{"formula": "tetragonal UFe4C4", "sg": "I4/m", "xc": "r2SCAN", "magnetic moment [μB per atom]": 0.95}
{"formula": "cubic Fe11Si5", "sg": "Pm-3m", "xc": "PBEsol", "magnetic moment [μB per atom]": 0.76}